gaseous VCl3(NHMe), name: trichloro(methylamido)vanadium by ωB97M-V//ωB97X-D3(BJ) => V 3d character of the orbital vacated on vertical ionization 75 %, Cl 3p character of the orbital vacated on vertical ionization 19 %, RMS radius of the vertically ionized orbital 1.3 angstrom
gaseous VH4, name: vanadium tetrahydride by ωB97M-V//ωB97X-D3(BJ) => V 3d character of the orbital vacated on vertical ionization 98 %, RMS radius of the vertically ionized orbital 0.8 angstrom
gaseous V(OH)4, name: tetrahydroxovanadium by ωB97M-V//ωB97X-D3(BJ) => V 3d character of the orbital vacated on vertical ionization 77 %, O 2p character of the orbital vacated on vertical ionization 13 %, fraction of the vertically ionized orbital outside the occupied free-atom shells 4 %, RMS radius of the vertically ionized orbital 1.1 angstrom